Crystal  Symmetry  Case  Theory  Result
HfNb2C3  P-3m1  (10-11) surface, ending in half a plane of C over Hf  r2SCAN  vacuum work function 3.8 eV
LiPH2Se2  C2/m  -  HSE06  theoretical 1L band gap 3.28 eV